Computed values

With DFT (r2SCAN), we obtain for the recoil ejection of F from the surface of fluorinated monoclinic HfO₂(1̄11) surface with 18.3 F atoms per nm² (PKA: F with 2 F–Hf bonds to the surface, depth from topmost atom: 0.78 Å, direction: outward normal, cell: 1.31 nm², temperature: 0 K) (remark: not checked against measurements) an energy required to fully detach neutral F without re-optimisation of any atomic positions of 7.25 eV. Calculations on an extra Mo atom in amorphous Ga2O3 (mean over cells' lowest sites) with DD-PBE0 on r²SCAN geometries (remark: not checked against measurements; a learned potential made the glass) yield a (5+/4+) thermodynamic transition level above the valence band edge of 1.95 eV. With HSE06 on r²SCAN geometries, we obtain for an O atom (bonded to 3 In and 1 Zn at 1.88 to 2.45 Å) in amorphous indium gallium zinc oxide with an atomic ratio of In:Ga:Zn = 4:2:3 (non-defective cell, melt-quench realization 4) (remark: such values missed their lab check; a learned potential made the glass; the sign means little, as η is near 1) an oxygen-17 quadrupolar coupling C_Q of 3.53 MHz. With RPBE//rev-vdW-DF2, we obtain for the reaction Ir(EtCp)(cod)* + O* → Ir(cyclo[C(CHCH3)CHCHCHCH])(cod)* + OH* on Ir(111) (cod: 1,5-cyclooctadiene) (remark: this method puts whole depositions too far uphill) a reaction energy with each species adsorbed separately of -1.01 eV. With r²SCAN ΔSCF on r²SCAN+rVV10 geometries, we obtain for an N atom (in C2H6N; bonded to 2 C, and to Si of the surface) of reacted Ta(NMe2)5 (split into C6H18N3Ta (on Si) and 2 × C2H6N (on Si)) on bare Si(100), with buckled dimers (p(2×2)) (coverage 0.85 per nm²) (remark: not checked against measurements; other products may be lower) a core-level N 1s binding-energy shift (relative to N bonded to 2 C and Ta in gaseous Ta(NMe2)5, the mean over its unlike such atoms) of 0.57 eV, an initial-state part of the N 1s shift (relative to N bonded to 2 C and Ta in gaseous Ta(NMe2)5, the mean over its unlike such atoms) of 1.80 eV and a final-state (screening) part of the N 1s shift (relative to N bonded to 2 C and Ta in gaseous Ta(NMe2)5, the mean over its unlike such atoms) of -1.23 eV. With RPA@PBEsol//r²SCAN+rVV10, we obtain for adsorbed SiCl₄ on a bare β-Si₃N₄ (0001) surface (undissociated, 0.67 molecules/nm²) (remark: not checked against measurements; the surface is metastable, as it has a lower form; at best metastable, as a reacted form is lower in r2SCAN+rVV10) an adsorption energy, defined as E(adsorbate/surface) − E(surface) − E(free adsorbate) of -2.51 eV. Calculations on gaseous CoCl2Br⁺ (quartet, rearranged, cation of: bromodichlorocobalt) with ωB97X-D3(BJ) yield a highest Hirshfeld atomic spin density on any Cl atom of 0.21 and a Hirshfeld spin population on the Br atom of 0.06. With r²SCAN+rVV10//rev-vdW-DF2, we obtain for the elementary step cyclo[C(CH₃)CH₂CH₂CH₂CH₂CH₂]* → cyclo[C(CH₃)CH₂CH₂CH₂CH₂CH]* + H* on the Mo(110) surface (remark: the same calculation in rev-vdW-DF2 missed its lab check) a barrier height from the adsorbed reactant to the transition state of 0.20 eV. Calculations on an O atom (bonded to 1 In, 1 Ga and 1 Zn; 2.72 Å from the defect) at interstitial H (charge -1; as H on metal; nearest metals Zn at 1.6 Å, Zn at 1.7 Å, Ga at 3.1 Å, In at 3.3 Å and In at 3.3 Å) in amorphous indium gallium zinc oxide with an atomic ratio of In:Ga:Zn = 3:1:2 with DFT (r2SCAN) (remark: not checked against measurements; a learned potential made the glass; usually not the lowest form at this charge; without the cell's charged background, about 0.2 eV higher per unit of positive charge; with the core hole its sign may differ) yield an initial-state O 1s core-level binding energy shift relative to the O average in the defect-free film of -0.67 eV and a defect-induced initial-state shift in the O 1s binding energy of the same atom of -0.27 eV. Calculations on bis(2,4-dimethylpentadienyl)ruthenium adsorbed on a full inhibitor layer of acetylacetone (enol) (bound by Hacac → C5H7O2* + ½ H2; 2.5 per nm²), less one molecule per cell, on bare Ru(0001) slab (supercell area 1.57 nm², p_gas = 10 Pa) with transition-state theory on optB88-vdW//r²SCAN+rVV10 (remark: not checked against measurements; with estimated vibrations) yield a log10 of the fractional coverage of physisorbed or chemisorbed intact molecules in equilibrium with the gas at 250 °C, not counting reactions of -4.3. With transition-state theory on r²SCAN+rVV10, we obtain for the reaction [C8H17O3P]H* + RuO4 → [C8H17O3P]ORuO2(OH)* at a full inhibitor layer of octylphosphonic acid (bound by OctPO3H2 + OH* → PC8H18O3* + H2O; 0.7 per nm²) on SiOCH model surface of methylated a-SiO₂ (2.8 Si-CH₃/nm², 1.4 OH/nm²) (supercell area 1.45 nm², p_gas = 10 Pa) (remark: not checked against measurements; one patch of a glass that a learned potential made; the slab may have a lower form; with estimated vibrations) an activation energy of the reaction from the adsorbed state, from the local Arrhenius slope at 250 °C of 0.96 eV, a log10 of the prefactor of the reaction from the adsorbed state in s⁻¹ at 250 °C of 12.3, a decadic logarithm of the rate coefficient in s⁻¹ for reaction out of the adsorbed state at 250 °C of 3.0, a lg(k_rev/s⁻¹), T = 250 °C of -5.0 and a log10 of the reactive sticking coefficient at 250 °C of -8.5. Calculations on interstitially incorporated Ir in amorphous W₂C (optimized from starting points in the largest free-volume pockets, avg. over sites) with PBEsol on r²SCAN geometries (remark: not checked against measurements; a learned potential made the glass; the glass settled further at some sites) yield a formation energy with μ_Ir = E(bulk Ir) of 0.42 eV.